When RbCsO (11-20) (R3m, No. 160) (10.3 Å film) is calculated with r2SCAN, the CBM depth below vacuum is 1.1 eV. We ran HSE06 on Ga substituting for Mn in a sheet of CaMnCl4 (1 in 6) and found that its CBM depth below vacuum is 4.9 eV. When a sheet of AsP (C2/m) (2 layers) is calculated with rVV10, the CBM depth below vacuum is 4.4 eV. We ran r2SCAN on In3NP2 (110) (Cmc2_1, No. 36) (7.7 Å film) and found that its CBM depth below vacuum is 4.1 eV. We ran optB88-vdW on the (001) surface of K2CdSnS4 (I-42m) (16.8 Å film) and found that its CBM depth below vacuum is 5.7 eV. We ran HISS on ordered Cd0.75Hg0.25Te (11-20) (P3m1, No. 156) (11.5 Å film) and found that its CBM depth below vacuum is 3.8 eV. When HgSbTeI (010) (Cm, No. 8) (10.6 Å film) is calculated with r2SCAN, the CBM depth below vacuum is 4.1 eV. We ran HSE06 on SnPb4Se2Te3 (100) (I4mm, No. 107) (4.4 Å film) and found that its CBM depth below vacuum is 3.3 eV. When the (001) surface of MnSe2O5 (C2/c) (5.1 Å film) is calculated with LDA, the CBM depth below vacuum is 3.3 eV. When the (010) surface of wolframite-type MgMoO4 (P2/c) (11.4 Å film) is calculated with r2SCAN+D3(BJ)-ATM, the CBM depth below vacuum is 4.0 eV. We ran HSE12s on the (11-20) surface of SrGeTeO6 (P312) (7.6 Å film) and found that its CBM depth below vacuum is 4.4 eV. We ran HSE06@PBE on the (010) facet of scotlandite (PbSO3) (8.0 Å film) and found that its CBM depth below vacuum is 3.1 eV.